Calculations on polar orthorhombic (Pca21) ZrO2 with Ge on 3.12% of the cation sites and Sn on 3.12% of the cation sites (stress-free, one Zr30GeSnO64 SQS, monodomain, 1 = long axis, 3 = polarization direction with fluorite as the nonpolar reference) with HSE06 (remark: not checked against measurements) yield a piezoelectric strain constant d33 of -2.2 pm/V, a piezoelectric strain constant d31 of -8.5 pm/V, a piezoelectric strain constant d32 of -2.3 pm/V, a piezoelectric strain constant d15 of -7.7 pm/V, a piezoelectric strain constant d24 of 9.4 pm/V and a d33,f of a substrate-clamped film along the c axis of -4.53 pm/V.
Calculations on Rh diffusion via vacancies in VN (vanadium nitride) (P-6m2) (N sublattice, paired with V_N, rich limits at the elemental references or the onset of spontaneous vacancy formation, other compounds not considered) with RPBE on r2SCAN geometries (remark: the same calculation in r2SCAN missed its lab check; may not be converged with the cell's size; an upper bound; diffusion in real samples may be far faster) yield a diffusion activation energy at the equilibrium vacancy concentration under V-rich conditions of 3.23 eV and a diffusion activation energy at the equilibrium vacancy concentration under N-rich conditions of 5.18 eV.
With r2SCAN+rVV10, we obtain for zb-Zn0.67Mg0.33O with 4.17% S on the anion sublattice (zero external stress, random alloy modelled by one Zn32Mg16O46S2 SQS) a mean net Bader charge of Zn of 1.25 e, a mean net Bader charge of Mg of 1.73 e, a mean net Bader charge of O of -1.43 e and a mean net Bader charge of S of -1.01 e.
With HSE06 ΔSCF on r2SCAN geometries, we obtain for As on Te's site next to interstitial H in zinc-blende CdTe (F-43m) (charge 0, atom: Te with 4 Cd at 2.78 to 2.86 Å, 3.8 Å from the defect) (remark: such values missed their lab check, which had only other elements) a ΔEB(Te 3d) relative to the perfect crystal of 0.14 eV.
Calculations on an H-occupied O vacancy in amorphous In-Sn oxide with In:Sn = 1:1 (site average) with HISS (remark: a learned potential made the glass; not checked against measurements) yield a reaction energy (eV/H) for vacancy filling from gaseous H2, empty q = 0, filled q = +1, Fermi level pinned at the CBM, negative = favorable of -0.15 eV and a reaction energy (eV/H) for vacancy filling from gaseous H2, empty q = +2, filled q = +1, Fermi level pinned at the CBM, negative = favorable of -0.79 eV.
Calculations on the reaction AlH3(N(CH3)3)* → AlH2(N(CH3)3)* + H* on Al/Cu-terminated θ-CuAl2(101) with optB88-vdW//rev-vdW-DF2 (remark: the same calculation in rev-vdW-DF2 missed its lab check; a bond is so stretched that an adsorbate may be little more than its pieces; the path may not begin at the reactant's pose; it probably has a faster way to split) yield an activation energy from the adsorbed reactant of 0.27 eV.
With RPBE//rev-vdW-DF2, we obtain for the elementary step CCHCHCHC* + * → CHCHCHC* + C* on Rh(100) (remark: not checked against measurements) a ΔE_rxn (species adsorbed separately) of -0.29 eV.
With r2SCAN-D4/SMD//B3LYP-D4, we obtain for Ti-O bond breaking by H2O2(aq), without O-O scission, in TiO2 modeled as a Ti(OH)F2-OTi(OH)3 cluster (3 extra explicit H2O, [etchant] = 1 M, incoming ligand coordinates to the metal first) (remark: this method missed its lab check; the change with temperature is unreliable; the metal has fewer neighbors than in many solids, so may react far more easily than its film; the metal may hold too few waters; ωB97M-V's barriers on metals are below measured ones; forms with a further bridge, which can be much lower, were left out) a log10 of the Eyring rate constant per bond (s⁻¹) at 80 °C and 1 M etchant of 6.7.
Calculations on the (Fe_Ga + S_N) complex in wurtzite gallium nitride (charge +1, spin 5/2, about C3v symmetry, nucleus: Ga with 4 N at 1.93 to 1.96 Å, 2.92 Å from the atom with the most spin, mean of 3 alike) with HSE06 (remark: the sign means little, as η is near 1) yield a CQ(⁶⁹Ga) of -10.1 MHz and an asymmetry parameter η of 0.90.
Calculations on an O atom (bonded to 2 In and 1 Ga; 2.69 Å from the defect) at interstitial H (charge -1; as a hydroxyl; nearest metals Ga at 2.4 Å, Ga at 2.5 Å, In at 2.6 Å, Ga at 2.7 Å and In at 2.9 Å) in a-In–Ga–Zn–O with cation ratio In:Ga:Zn = 2:3:1 with r2SCAN (remark: not checked against measurements; a learned potential made the glass; it may ionize in a larger cell; metals trap two of the electrons, and in HSE06 such forms are almost never as stable as charge +1; without the cell's charged background, about 0.2 eV higher per unit of positive charge; with the core hole its sign may differ) yield a ΔEB(O 1s, initial state) with respect to the pristine-film O average of -0.13 eV and an initial-state contribution to the O 1s binding energy shift, referenced to the same atom with no defect present of -0.15 eV.
With RPBE, we obtain for the (Cl_S + O_S) complex in 2H-molybdenum disulfide (P6_3/mmc) (2H polytype, lattice fixed to experiment, defect charge 0, point group Cs) a mean separation of the defect's oxygen atom from 3 neighbouring molybdenum atoms of 2.063 angstrom.
With HSE06 on r2SCAN geometries, we obtain for a Zn atom (bonded to 4 O; 3.13 Å from the defect) at interstitial H (charge -1; as H on metal; nearest metals Zn at 1.7 Å, Ga at 1.7 Å, Zn at 2.7 Å, Zn at 3.0 Å and Zn at 3.1 Å) in amorphous gallium zinc oxide with an atomic Ga:Zn ratio of 1:2 (remark: such values missed their lab check; a learned potential made the glass; usually not the lowest form at this charge) a ⁶⁷Zn NMR quadrupolar coupling parameter C_Q of -14.4 MHz.
Calculations on MeOH adsorbed on β-Si3N4(0001) with 6.0 Si-H and 6.0 NH per nm² (molecular adsorption, coverage 0.67 nm⁻²) with rev-vdW-DF2//r2SCAN+rVV10 (remark: not checked against measurements) yield an E_slab+ads − E_slab − E_ads,free of -0.47 eV.
Calculations on a-Ti60Al15C25 (melt-quenched, frozen ions) with PBEsol + Kubo-Greenwood (remark: the same calculation in r2SCAN missed its lab check on glasses; some light atoms bonded to each other; a learned potential made the glass) yield a residual (temperature-independent) part of the resistivity of 205 micro-ohm cm.
With PBEsol ΔSCF on HSE06 geometries, we obtain for an O atom (bonded to 1 H at 0.97 Å, 1 Ga at 1.81 Å and 1 Zn at 2.05 Å; bonded to the added H; 5.9 Å into the amorphous InGaZnO4 from the interface) at an O vacancy with added 2 H (charge +4; 5.5 Å into the amorphous InGaZnO4 from the interface) in a stack of HfO2 on InGaZnO4 (both amorphous) (remark: atoms' shifts narrowly missed their lab check; one small model of the interface; includes a wider rearrangement of the stack; atoms move off their sites; the passivant doesn't stay bonded at the defect) a defect-induced shift in the O 1s binding energy of the same atom of 1.76 eV, an initial-state part of the defect-induced O 1s BE shift (same atom, with vs. without the defect) of 1.05 eV and a final-state contribution to the O 1s core-level shift relative to the same atom without the defect of 0.71 eV.
Calculations on F on O's site in Si2N2O (Cmc21) (net spin 0 μB at charge +1 and 1 μB at charge 0) with r2SCAN (remark: one charge is never the lowest (negative U); one vibration describes it poorly; from an extrapolated curve; such values missed their lab check) yield a Huang–Rhys factor in charge state 0, starting from the geometry of charge state +1 of 75.
With HSE06, we obtain for an O vacancy near the interface of ZrO2/SiO2 on the (001) surface of Si (2.8 Å from the second SiO2/ZrO2 interface, numbered 3, into amorphous ZrO2, 4 Zr bonded) (remark: one site in one model; a metastable level; this method missed its lab check) a defect level (+1/0) above EV of silicon of 0.38 eV, an energy from the +1/0 defect level up to the conduction band minimum of silicon of 0.75 eV, a defect level (+1/0) above EV of a-ZrO2 of 3.63 eV, a depth of the (+1/0) defect level below the conduction band edge of amorphous ZrO2 of 1.44 eV, a defect level (+1/0) above EV of a-SiO2 of 4.23 eV and a depth of the (+1/0) defect level below the conduction band edge of amorphous SiO2 of 3.25 eV.
With PBEsol, we obtain for the open [11-2] step on the (111) surface of CoSi2 (cobalt disilicide) (fluorite structure, unreconstructed, terraces ending in a complete Si-Co-Si layer, single-layer step on the vicinal (597) surface with 13.2 Å terraces, third-lowest-energy edge termination in PBEsol at midway chemical potentials, least-coordinated atom Co with 4 neighbours, 1 Si deficit per step period relative to bulk stoichiometry, averaged over the Si atoms with 7 neighbours within 2.76 Å) an outward displacement from the bulk position normal to the vicinal surface of -0.05 angstrom and a mean bond strain with respect to the bulk crystal of -1.1 %.
Calculations on B on Ge's site next to P on Si's site in zinc-blende SiGe (F-43m) (an ordered alloy, charge 0, C3v symmetry, local vibrational mode: the 2nd highest of 5) with HSE06 at r2SCAN's lattice yield a vibrational wavenumber in the harmonic approximation using a cell with 64 sites and a single k point of 550 1/cm.
With ωB97M-V/SMD//B3LYP-D4 with no outer waters, we obtain for the aqueous-phase ligand exchange [Zn(NO3)2(H2O)4] + NO3⁻ ⇌ [Zn(NO3)3(H2O)3]⁻ + H2O (ligand, in any protonation state: nitrate) (remark: this method missed its lab check; the method's mean absolute error on like measurements is 9.3 log units) a log₁₀ K_bind (25 °C) of -0.3 and a standard reaction free energy ΔG° at 25 °C of 1.7 kJ mol⁻¹.
With r2SCAN+rVV10, we obtain for one Br atom on free-standing monolayer h-BN with a four-atom hole (one N and its three neighbours) (remark: r2SCAN+rVV10 missed the one such barrier measured; bonds of the sheet break open; the top is no saddle, but the path's highest minimum; a trap on the path costs more to leave; only between two bound sites, not for getting free; leaving the opening costs more) an energy barrier from its landing spot through the sheet to the opposite side of 0.00 eV.
With PBE0-D3(BJ)//ωB97X-D3(BJ), we obtain for the gas-phase dissociative electron attachment e⁻ + PH2(hmds) → PH(hmds)⁻ + H (hmds: bis(trimethylsilyl)amido) (remark: not checked against measurements) a thermochemical threshold at 0 K of 2.00 eV.
With r2SCAN, we obtain for the (N_C + V_C) complex in beta-silicon carbide (3C polytype, charge 0, Cs symmetry, atom: the defect's N, with 3 Si as neighbours) a largest wavenumber from the one-atom partial Hessian (rest of the lattice frozen) of 714 1/cm, an Einstein-oscillator wavenumber ν̃_E for one atom vibrating along its second-stiffest axis in an otherwise rigid lattice of 700 1/cm and a lowest vibrational wavenumber from the single-atom partial Hessian (all other atoms frozen) of 449 1/cm.
Calculations on AbC/BcA-stacked ZrSSe over SnSe2 (S, Zr and Se planes from the bottom up) (site order bottom to top, uppercase = anion, coherently strained layers) with HSE06-D3(BJ) on r2SCAN+rVV10 geometries (remark: not checked against measurements) yield a potential step ΔV (upper minus lower vacuum) of -47.6 mV.
With binary-encounter-Bethe (BEB) theory on G0W0 levels//ωB97X-D3(BJ), we obtain for gaseous Ir(allyl)(CO) (name: (allyl)(carbonyl)iridium) (remark: not checked against measurements) a Maxwellian-averaged ionization rate coefficient at an electron temperature of 2 eV of 1.4e-15 m³/s, a Maxwellian-averaged ionization rate coefficient at an electron temperature of 3 eV of 7.6e-15 m³/s, a Maxwellian-averaged ionization rate coefficient at an electron temperature of 5 eV of 3.7e-14 m³/s and a Maxwellian-averaged ionization rate coefficient at an electron temperature of 10 eV of 1.6e-13 m³/s.
With HSE06, we obtain for the (N_O + V_Y) complex in bixbyite yttrium oxide (charge 0, spin 1, on the Y site with 6 O at a mean 2.28 Å, about C1 symmetry, nucleus: O with 4 Y at 2.29 to 2.31 Å, 3.71 Å from the atom with the most spin) a principal component of A(¹⁷O) with the smallest absolute value of -0.11 MHz, an intermediate-magnitude principal value of the ¹⁷O hyperfine tensor of -0.12 MHz, a ¹⁷O HFC principal value Aii (greatest in magnitude) of -1.73 MHz and a core-polarisation term of the isotropic ¹⁷O HFCC of 0.26 MHz.
Calculations on Eu-doped tetragonal (P42/nmc) Hf0.5Zr0.5O2 with Eu on 12.5% of cation sites and compensating vacancies on 3.12% of O sites (zero external stress, random alloy modelled by one Hf14Zr14Eu4O62 SQS) with HSE06 (remark: not checked against measurements; the tetragonal cell is distorted, and is tetragonal only on average; nearer to cubic than to tetragonal) yield a mean high-frequency relative permittivity of 4.50.
Calculations on polar orthorhombic (Pca21) HfO2 with Y on 6.25% of the cation sites and Mo on 3.12% of the cation sites (stress-free, one Hf29Y2MoO64 SQS, monodomain, 1 = long axis, 3 = polarization direction with fluorite as the nonpolar reference) with r2SCAN (remark: not checked against measurements) yield an e33 of -1.43 C m⁻², an e31 of -2.28 C m⁻², an e32 of -1.68 C m⁻², an e15 of -0.33 C m⁻² and an e24 of 0.66 C m⁻².
With DD-PBE0 on HSE06 geometries, we obtain for the (Si_B + V_N) complex in zinc-blende boron nitride (charge +1, spin 1/2, about Cs symmetry, nucleus: Si with 3 N at 1.76 to 1.81 Å, part of the defect, 2.27 Å from the atom with the most spin) (remark: the isotropic part lacks core polarization) an isotropic hyperfine constant a(²⁹Si) of 68.6 MHz and a ²⁹Si anisotropic hyperfine parameter b (with A∥ = a + 2b) of -21.5 MHz.
With HSE06 on r2SCAN geometries, we obtain for a Zn atom (bonded to 5 O at 1.95 to 2.33 Å) in amorphous gallium zinc oxide with an atomic Ga:Zn ratio of 1:1 (defect-free, melt-quenched sample 6) (remark: such values missed their lab check; a learned potential made the glass) a ⁶⁷Zn NMR quadrupolar coupling parameter C_Q of 16.5 MHz.
Calculations on a Pt_Zr center in m-zirconia (total magnetic moment 1 μB for q = -3 and 0 μB for q = -4, metastable configuration at q = -3) with DD-r2SCAN (remark: it has rearranged away from the named sites; one charge is never the lowest (negative U); such barriers missed their lab check, and real ones can be far lower) yield a classical thermal barrier for electron capture from the 1D configuration-coordinate model, starting charge state -3 of 0.05 eV and a Marcus barrier for conduction-band electron capture by the -3 charge state of 0.06 eV.
With harmonic transition-state theory on r2SCAN+rVV10//rev-vdW-DF2, we obtain for the bond-breaking step that turns adsorbed CHCCHCC into adsorbed CHCCCC plus hydrogen adatom on Al/Ru-terminated RuAl(110) (remark: the same calculation in rev-vdW-DF2 missed its lab check on barriers; the slab's lower magnetic state isn't used) a log₁₀ of the forward rate constant kf (s⁻¹) at 200 °C of -0.8, a log₁₀ of the forward rate constant kf (s⁻¹) at 300 °C of 1.7, a log₁₀ of the forward rate constant kf (s⁻¹) at 400 °C of 3.5 and a log₁₀(k_−1/s⁻¹), reverse step, per site with θ = 1 for each reacting adsorbate, T = 300 °C of 5.5.